Simulation summary

HSE06 predicts that the AlVO4 (010) surface (space group #12) (outermost layer AlVO4, subsurface AlVO4, from the bulk band edges) has an electron affinity of 4.45 eV.